{"compound": "sulvanite-type Cu3NbS4", "space_group": "P-43m", "method": "HSE", "computed energy band gap [eV]": 2.7}